Computed values

[r2SCAN meta-GGA] ZnSc₆S₄ (C2/m, #12): volume = 19.2 Å³/atom
[r2SCAN meta-GGA] LuAuO₂ (P6₃/mmc, #194), (11-20) surface: surface energy = 1.12 J/m2
[the Boltzmann equation for a metal (on r2SCAN's electron-phonon coupling, with PBEsol's spin-orbit correction)] beta-ThSi₂: mean free path of electrons at 300 K in r2SCAN, with any correction for spin-orbit coupling = 8.8 nm, phonon-limited resistivity at 300 K = 16.20 μΩ cm, resistivity at 300 K of a square wire 8 nm wide in r2SCAN, with any correction for spin-orbit coupling = 26.1 μΩ cm, Drude lifetime of the electrons at 300 K in r2SCAN, with any correction for spin-orbit coupling = 10.4 fs, ratio of the highest to the lowest resistivity by direction in r2SCAN, with any correction for spin-orbit coupling = 1.81, phonon-limited resistivity at 300 K along the best direction in r2SCAN, with any correction for spin-orbit coupling = 13.79 μΩ cm
[r2SCAN meta-GGA] Nd2Pt3P (Fmmm) (remark: 4f levels left out): calculated band gap = 0.00 eV
[r2SCAN meta-GGA] Pt2Sc2O7 (Fd-3m): lattice thermal conductivity in its best direction at 300 K by the Boltzmann equation in r2SCAN = 16.65 W/(m K)
[HSE06, with r2SCAN's spin-orbit correction] Ga4GeSb2Te (I-42m): calculated band gap in the photodiode = 0.60 eV
[r2SCAN+U] Ba₃CrO₆ (Cmc2₁, #36): density = 4.61 g/cm³, energy above competing phases = 19 meV/atom
[r2SCAN+U] MgFeCrO₄ (Imma, #74) (remark: without scattering by spins): lattice thermal conductivity along a at 300 K by the Boltzmann equation in r2SCAN+U = 30.73 W/(m K), lattice thermal conductivity along b at 300 K by the Boltzmann equation in r2SCAN+U = 34.09 W/(m K), lattice thermal conductivity along c at 300 K by the Boltzmann equation in r2SCAN+U = 31.52 W/(m K), lattice thermal conductivity in its best direction at 300 K by the Boltzmann equation in r2SCAN+U = 34.09 W/(m K), mean lattice thermal conductivity with one isotope of each element at 300 K by the Boltzmann equation in r2SCAN+U = 32.43 W/(m K)
[r2SCAN meta-GGA] Fe₅Ga₃ (I4/mmm, #139): density = 7.98 g/cm³, energy above competing phases = 89 meV/atom, cohesive energy = 4.01 eV/atom, states at Fermi level = 0.46 per eV per atom
[r2SCAN meta-GGA] Y4HfN4 (I4/m): net moment = 0.00 μB/atom
[r2SCAN, harmonic] Y2InS (P63/mmc): lowest optical phonon at Γ (negative if imaginary) by r2SCAN = 60 cm⁻¹, highest phonon at Γ without the LO shift by r2SCAN = 301 cm⁻¹, lowest phonon among the waves that double the cell (negative if imaginary) by r2SCAN = -25 cm⁻¹, most imaginary phonon (negative, or 0 if there is none) by r2SCAN = -25 cm⁻¹, top of the phonon spectrum by r2SCAN = 311 cm⁻¹
[phonons alone in r2SCAN, at 300 K] Ti₄AlC₃ (P6₃/mmc, #194): mean free path of electrons at 300 K in r2SCAN, with any correction for spin-orbit coupling = 14.9 nm, phonon-limited resistivity at 300 K = 16.70 μΩ cm
[Boltzmann equation in r2SCAN+rVV10] Y2SnTe4 (C2/m): share of the lattice thermal conductivity that is tunnelling between modes at 300 K by the Boltzmann equation in r2SCAN = 10.21 %, ratio of the lattice thermal conductivity in r2SCAN with dispersion forces at 300 K in the best direction to that in the worst = 1.57, lattice thermal conductivity in r2SCAN with dispersion forces at 300 K in the worst direction = 0.93 W/(m K), mean width of the phonons, as a share of their frequency, in r2SCAN with dispersion forces at 300 K = 3.1 %, mean lattice thermal conductivity at 300 K by the Boltzmann equation in r2SCAN = 1.15 W/(m K)
[r2SCAN meta-GGA] MnPt₇ (P4/mmm, #123): volume = 15.1 Å³/atom
[r2SCAN meta-GGA] sodalite-type Cd₄Al₆O₁₂Te: volume = 15.7 Å³/atom
[HSE06 hybrid DFT] MgCN₂ (R-3m, #166): calculated band gap = 5.09 eV